Calculated properties

Ca<sub>2</sub>IrB [R3m]
functional: r2SCAN+rVV10
cell volume per atom: 22.4 A^3/atom

Ca(Au<sub>1−x</sub>Zn<sub>x</sub>)<sub>2</sub> (x = 0.25) [Imma], disordered solid solution
functional: r2SCAN
cell volume per atom: 21.8 A^3/atom